iron monoaluminide [Pm-3m, cubic], under (112)[-1-11] shear, all other stress components relaxed / DFT (r2SCAN) (remark: not checked against measurements; a lower, probably false magnetic state was set aside; run without spin, though a magnetic state lies lower at the highest stress; approximate; only a few wavevectors were tested) / true stress at the first instability (by a soft phonon) 6.63 GPa / engineering shear strain at the first instability 7.9 %
trinickel aluminide [Pm-3m, cubic], L1_2 structure, uniaxial tension along [111], all other stress components relaxed / DFT (PBEsol) (remark: not checked against measurements; approximate; only a few wavevectors were tested) / true stress at the first instability (by a soft phonon) 28.8 GPa / engineering tensile strain at the first instability 12.0 %